DyInI₃Br in #14 | r²SCAN+rVV10 | mass density: 4.79 g cm⁻³ | formation energy ΔEcp relative to the most competing phases: 47 meV per atom